F on O's site in HfZrO4 in Pc (polar orthorhombic phase, Hf and Zr in alternate (001) planes, charge -1, on the O site with 2 Zr at 2.03 to 2.16 Å and 1 Hf at 2.13 Å, atom: Zr with 6 O at 2.09 to 2.51 Å and 1 F at 2.21 Å, 2.2 Å from the defect) was studied in r²SCAN ΔSCF (remark: such values missed their lab check, which had only other elements), where its Zr 3d core-electron binding energy shift (ΔCEBE) relative to the pristine lattice equals -1.76 eV, its Zr 3d BE shift due to initial-state effects, relative to the perfect lattice equals -0.80 eV and its screening contribution to the Zr 3d binding-energy shift with respect to the pristine crystal equals -0.96 eV.
Within scalar-relativistic MP2, the Se + Sr system (two neutral atoms in free space) (lowest-energy state found, with respect to the isolated atoms) (remark: not checked against measurements; less sure, as one determinant describes the pair poorly) is found to have a pair interaction energy at an interatomic distance of 1.4 Å of 35.58 eV.
Within r²SCAN-D4//ωB97X-D3(BJ), gaseous BMe2I (name: iododimethylborane) (remark: this method's mean absolute error is over its lab check's limit) is found to have an ionisation energy (vertical) of 9.17 eV.
Within optB88-vdW//rev-vdW-DF2, the reaction RuH2(PF3)3* → RuH(PF3)3* + H* on Ru(0001) (remark: this method puts whole depositions too far uphill) is found to have a reaction energy at infinite separation of the adsorbed species of -0.19 eV.
MoCl3* on the Si-terminated hexagonal MoSi2(10-11) surface was studied in optB88-vdW//rev-vdW-DF2 (remark: the same calculation in rev-vdW-DF2 missed its lab check on binding energies; the surface itself rearranges; some starts fell apart, so it may be short-lived), where its G_ads (harmonic), 10 Pa, 200 °C equals -2.27 eV, its G_ads (harmonic), 10 Pa, 300 °C equals -1.97 eV and its G_ads (harmonic), 10 Pa, 400 °C equals -1.68 eV.
Within rev-vdW-DF2, substitutional Ru on the W site next to S vacancy in freestanding 2H-WS2 monolayer (remark: not checked against measurements) is found to have a formation energy when neutral (from hcp Ru, bcc W and α-S) of 4.21 eV.
Within scalar-relativistic ωB97M-V, the Al + Cd system (two neutral atoms in free space) (lowest-energy electronic solution found, classical scattering integral over the repulsive part of the pair potential, energy as E_CM) (remark: not checked against measurements) is found to have a momentum-transport cross section for collisions at 100 eV of 3.74 Å², a momentum-transport cross section for collisions at 300 eV of 2.29 Å², a momentum-transport cross section for collisions at 1000 eV of 1.14 Å² and a momentum-transport cross section for collisions at 3000 eV of 0.543 Å².
tetragonal YRu4Sn6 in I-42m (DFT-r2SCAN optimised crystal structure) was studied in r²SCAN + Boltzmann transport with a constant mean free path (remark: this method missed its lab check), where its ordinary Hall effect (OHE) coefficient in a weak a-axis magnetic field at 295 K (negative for electrons) equals 3.31 ×10⁻¹⁰ m³/C, its low-field ordinary Hall coeff. (295 K, B ∥ c, n-type negative) equals 8.38 ×10⁻¹⁰ m³/C and its ordinary R_H at 295 K (low-field limit, directional average, negative if electron-like) equals 5.00 ×10⁻¹⁰ m³/C.
Within PBEsol, tetragonal pentatungsten trisilicide in I4/mcm (remark: not checked against measurements) is found to have a total Fermi surface area, summed over both spins of 20.2 Å⁻², a ⟨v_F⟩ of 4.05 ×10⁵ m/s and a density of states at the Fermi level of 0.496 states/(eV atom).
the aqueous cleavage of the B-O bond of [B(OH)3-OSiH3]⁻ (a cluster model of borosilicate glass) by F⁻ (3 further explicit waters, etchant at 1 mol/L, dissociative path) was studied in PBE0-D3(BJ)/SMD//B3LYP-D4 (remark: this method missed its lab check; the change with temperature is unreliable; continuum solvation is poor at so high a charge), where its log10 of the per-bond transition state theory rate in s⁻¹ at 80 °C in 1 M etchant equals 2.6.
Within rev-vdW-DF2//r²SCAN+rVV10, B2H6 adsorbed on model SiOCH: methylated a-SiO2, 2.8 Si-CH3 nm⁻², 1.4 OH nm⁻² (lateral cell area: 1.45 nm²) (remark: not checked against measurements; one patch of a glass that a learned potential made; the slab may have a lower form) is found to have an E_ads of the molecule (negative = bound) of -0.40 eV.
Within r²SCAN+rVV10, a ferroelectric Pca2_1 HfO2(001) film sandwiched between Ta-terminated TaN(111) electrodes under short-circuit conditions (8 cation planes thick, rock-salt TaN strained to fit the film, abrupt single-domain model, polarization counted from cubic fluorite, at the interface that the polarization points away from) (remark: not checked against measurements; an electrode reconstructed) is found to have a film–electrode spacing, measured from the outermost cations to the first electrode plane of 2.87 Å, an intralayer buckling of the electrode's 1st layer of 0.18 Å, an electrode Bader charge (half nearest the interface) of 4.52 e/nm², a ⟨q_Bader⟩ of the film's outermost O atoms of -1.34 e and a max. height of film O above the film's terminating cation layer of 1.61 Å.
the gas-phase reaction SiCl3I → SiCl3 + I was studied in CCSD(T)//PBE0-D3(BJ), where its molar reaction enthalpy at 298 K equals 300.1 kJ mol⁻¹.
The O interstitial paired with the H interstitial (O_i–H_i) in c-elemental silicon (charge 0, spin 1/2, about Cs symmetry, nucleus: H with 2 Si at 1.56 to 1.72 Å, part of the defect, 1.72 Å from the atom with the most spin) was studied in HSE06 (remark: this charge is never the stable one; probably depends on the cell's size), where its ¹H isotropic hyperfine coupling constant equals -27.2 MHz, its ¹H dipolar hyperfine coupling T (A∥ = a_iso + 2T) equals 8.54 MHz, its atomic spin population (Voronoi partitioning) equals 0.063 electrons, its net s-electron spin within the atom's projector augmented-wave sphere equals -0.007 electrons and its atomic p spin population ρ_p (PAW sphere) equals 0.005 electrons.
C incorporated on the N sublattice (C_N) in h-boron nitride in P63/mmc (at the measured lattice, charge 0, spin 1/2, about D3h symmetry, nucleus: B with 2 N at 1.44 Å and 1 C at 1.51 Å, 1.51 Å from the atom with the most spin, mean of 3 alike) was studied in PBEsol on HSE06 geometries, where its ¹¹B Fermi contact term A_iso equals -15.0 MHz, its axial part b of the boron-11 hyperfine tensor (where A∥ = a + 2b) equals -2.04 MHz, its C_Q(¹¹B) equals 3.88 MHz and its atomic spin population (Voronoi partitioning) equals 0.038 electrons.
Within r²SCAN+rVV10 on r²SCAN geometries, sp²-bonded a-BN with one extra In atom (+1 charge state, Fermi level at the middle of the gap, averaged over supercells using the most stable site in each) (remark: not checked against measurements; the glass is a bond-switching model; the glass settled further in some cells) is found to have a dissolution energy relative to bulk In of 0.24 eV and a formation energy with μ_In set to the energy of an isolated In atom of -2.40 eV.
Rh incorporated on the Si sublattice (Rh_Si) in orthorhombic titanium disilicide in Fddd (rich conditions defined by equilibrium with the elemental solids or by vacancy formation energies falling to zero, other intermetallic or compound phases disregarded) was studied in RPBE on r²SCAN geometries (remark: not checked against measurements), where its heat of solution of bulk rhodium at the Ti-rich limit equals 0.04 eV and its heat of solution of bulk rhodium at the Si-rich limit equals 0.81 eV.
Ti at the [001] Σ13 (510) symmetric tilt grain boundary in fcc Cu (0.98 nm² per solute atom) was studied in r2SCAN (remark: this method missed its lab check), where its impurity segregation energy from substitutional solution in bulk copper, energetically most favourable site (negative if bound) equals -0.86 eV.
An O atom (bonded to 1 In, 1 Ga and 2 Zn at 1.84 to 2.20 Å) in InGaZnO4 quenched into the amorphous state at 3 K ps⁻¹ (non-defective cell, melt-quench realization 8) was studied in r2SCAN (remark: such values missed their lab check; a learned potential made the glass), where its nuclear quadrupole coupling constant C_Q of ¹⁷O equals 3.79 MHz and its η_Q equals 0.79.
α-zirconium (DFT-r2SCAN optimised crystal structure) was studied in r²SCAN + SOC, where its ballistic conductance per unit area across the (0001) plane equals 0.587 ×10¹⁵ S/m², its ballistic conductance per unit area across the (10-10) plane equals 0.468 ×10¹⁵ S/m², its ballistic conductance per unit area across the (11-20) plane equals 0.483 ×10¹⁵ S/m² and its ballistic conductance per unit area across the (10-11) plane equals 0.507 ×10¹⁵ S/m².
Within ωB97M-V/SMD//B3LYP-D4, the second transition state in the aqueous cleavage of the Sn-O bond of Sn(OH)3-OSi(OH)3 (a cluster model of a silicate of Sn) by HF (3 further explicit waters, etchant at 1 mol/L, a path on which the metal first binds the new group; at this point: Sn-O breaks) is found to have a Wiberg bond order between the central Sn and the leaving O of 0.05, an intrinsic atomic orbital partial charge on the central tin atom of 2.03 e and a leaving O atom charge (IAO) of -0.92 e.
gaseous RuH2(CO)3⁻ (doublet, anion of: tricarbonyldihydridoruthenium) was studied in ωB97X-D3(BJ), where its smallest C–Ru–H bond angle equals 82 degrees, its maximum C-Ru-H angle equals 176 degrees and its angle subtended at Ru by two H atoms equals 86 degrees.
HfCl4 adsorbed on wurtzite-structure (B4) CoO(0001) with 5.7 bridging OH per nm², standing in for the native oxide of cobalt (lateral cell area: 1.40 nm²) was studied in rev-vdW-DF2//r²SCAN+rVV10 (remark: not checked against measurements; includes a rearrangement of the surface; this method nearly closes the oxide's gap), where its E_ads of the molecule (negative = bound) equals -2.68 eV.
Within HSE06 on r²SCAN geometries, an H atom (of a hydroxyl; nearest O at 0.990 and 1.62 Å; its O has Ga at 1.86 Å (which has 4 O), Ga at 2.18 Å (5 O)) at interstitial H (charge -1; as a hydroxyl; nearest metals Ga at 2.5 Å, Ga at 2.6 Å, Ga at 2.6 Å, In at 2.9 Å and In at 2.9 Å) in amorphous phase of In-Ga-Zn-O with 2:3:1 cation stoichiometry (remark: such values missed their lab check, which had only other elements; a learned potential made the glass; it may ionize in a larger cell; metals trap two of the electrons, and in HSE06 such forms are almost never as stable as charge +1) is found to have a NQCC C_Q for ²H of 0.213 MHz and a η_Q of 0.05.